First-principles data

| Formula | Space group | Functional | Result |
|---|---|---|---|
| NaCr2PaO8 | I-4m2 | r²SCAN | O 2p PDOS per atom integrated over occupied states 4.7; O 2p-band center vs. VBM (occupied states) -3.98 eV |
| bismuth chromite (BiCrO3) | C2/c | r²SCAN+U | O 2p PDOS per atom integrated over occupied states 5.0; O 2p-band center vs. VBM (occupied states) -3.44 eV |
| Y2Pt4GaAl | P-3m1 | r²SCAN | Ga 4p PDOS per atom integrated over occupied states 2.2; occupied Ga 4p band center relative to the Fermi level -3.70 eV; Al 3p PDOS per atom integrated over occupied states 2.1; occupied Al 3p band center relative to the Fermi level -3.67 eV |
| Sc4SnSbN2 | P-6m2 | r²SCAN | Sc 3d PDOS per atom integrated over occupied states 1.8; occupied Sc 3d band center relative to the Fermi level -2.75 eV; Sn 5s PDOS per atom integrated over occupied states 1.5; occupied Sn 5s band center relative to the Fermi level -7.50 eV; Sn 5p PDOS per atom integrated over occupied states 2.9; occupied Sn 5p band center relative to the Fermi level -2.90 eV |
| C12H13ClN2O4 | P21 | r²SCAN+rVV10 | C 2p PDOS per atom integrated over occupied states 2.7; C 2p-band center vs. VBM (occupied states) -5.47 eV; H 1s PDOS per atom integrated over occupied states 0.6; H 1s-band center vs. VBM (occupied states) -6.98 eV; O 2p PDOS per atom integrated over occupied states 4.8; O 2p-band center vs. VBM (occupied states) -4.04 eV |
| Ta4BTe8 | Pbam | r²SCAN+rVV10 | Ta 5d PDOS per atom integrated over occupied states 4.0; occupied Ta 5d band center relative to the Fermi level -2.93 eV; B 2p PDOS per atom integrated over occupied states 2.7; occupied B 2p band center relative to the Fermi level -3.55 eV; Te 5s PDOS per atom integrated over occupied states 1.8; occupied Te 5s band center relative to the Fermi level -11.47 eV |
| La8CoNi2Ir | P2/m | r²SCAN | Ni 3d PDOS per atom integrated over occupied states 8.8; occupied Ni 3d band center relative to the Fermi level -2.30 eV; Ir 5d PDOS per atom integrated over occupied states 7.9; occupied Ir 5d band center relative to the Fermi level -3.00 eV |
| Ac3ScP2N6 | P-3m1 | r²SCAN | P 3p PDOS per atom integrated over occupied states 1.9; P 3p-band center vs. VBM (occupied states) -4.55 eV; N 2p PDOS per atom integrated over occupied states 4.1; N 2p-band center vs. VBM (occupied states) -3.27 eV |